With r²SCAN+rVV10, we obtain for PmNd$_2$Rb$_3$S$_6$ (C2/m) a b-axis hole mass m$_h$,b of 0.71 mₑ, a hole effective mass along a of 0.72 mₑ and a hole effective mass perpendicular to the ab plane of 3.9 mₑ.
With r²SCAN+rVV10, we obtain for SnHgS (P3m1) a m* of holes parallel to the (001) plane of 3.5 mₑ and a c-axis hole effective mass of 0.13 mₑ.
Calculations on PrFe(CN)$_6$·4H$_2$O (Cmcm) with r²SCAN+rVV10 yield a b-axis hole mass m$_h$,b of 3.8 mₑ and a hole effective mass along a of 6.7 mₑ.
Calculations on VInCaCl$_6$ (P312) with r²SCAN+U+rVV10 yield a m* of holes parallel to the (001) plane of 1.4 mₑ and a c-axis hole effective mass of 0.70 mₑ.
With r²SCAN+rVV10, we obtain for Tl$_2$NaK$_3$Br$_6$ (C2/m) a hole mass 5° off the bc-plane normal of 2.2 mₑ, a b-axis hole mass m$_h$,b of 3.8 mₑ and a m$_h$* (5° from c) of 7.4 mₑ.
With r²SCAN+U, we obtain for Mn$_4$Ni$_2$Zn$_3$O$_{12}$ (C2/c) a b-axis hole mass m$_h$,b of 3.7 mₑ and a hole effective mass along a of 5.3 mₑ.
With r²SCAN+rVV10, we obtain for PuAgBaTe$_3$ (Cmcm) a c-axis hole effective mass of 0.46 mₑ, a hole effective mass along a of 0.58 mₑ and a b-axis hole mass m$_h$,b of 1.1 mₑ.
Calculations on K2InP2S7 (C2/m) with r²SCAN+rVV10 yield a b-axis hole mass m$_h$,b of 1.6 mₑ, a hole effective mass at 23° from the normal to the ab plane of 3.4 mₑ and a m*$_h$ (3° off [10$\bar{1}$]) of 29 mₑ.